Simulation summary

Pt6Zn8Ga in R-3, rhombohedral was studied in r2SCAN, where its Vzz(Ga) equals 11.0 ×10²¹ V/m², its ηQ(Ga) equals 0.00, its magnitude of the Ga quadrupole coupling constant equals 45.5 MHz and its position of the highest-frequency peak in the gallium NQR spectrum equals 22.8 MHz. Within r2SCAN, IrPt2Zn5 in I4/mmm, tetragonal is found to have an average Bader volume per Ir atom of 19.7 Å3, an average Bader volume per Pt atom of 18.7 Å3 and an average Bader volume per Zn atom of 10.9 Å3. η-W6Ni6C was studied in r2SCAN, where its volume per atom equals 12.2 Å^3/atom. Within r2SCAN, Sr2PtSn6 in P-3m1, trigonal (remark: metallic, and in good metals electrons carry most of the heat) is found to have a Pugh's ductility index (B/G) of 2.31, a speed of longitudinal sound waves of 3.31 km s⁻¹, a vt of 1.73 km s⁻¹, an average speed of sound of 1.94 km s⁻¹, a Debye temperature of 193 K and a minimum lattice contribution to the thermal conductivity of 0.42 W/(m K).